Calculated properties

According to r2SCAN+rVV10, the etch step (*Si)GeHCl2 → *SiH + GeCl2(g) (GeCl2 leaving) on Si(111), with one H on each top Si atom (1.15 nm² cell) (remark: this method missed its lab check on desorption) has a ΔE_rxn (to separated products) of 0.97 eV and a desorption energy of the gas-phase product of 0.43 eV.
At the PBEsol on r2SCAN geometries level, Cu dissolved interstitially in a-SiCN:H with 39% H (net charge +1, Fermi energy at midgap, cell average over ground-state sites) (remark: not checked against measurements; the glass is a bond-switching model; the glass settled further in some cells) shows an insertion energy relative to bulk Cu of 1.85 eV and a solution energy relative to a free copper atom of -2.22 eV.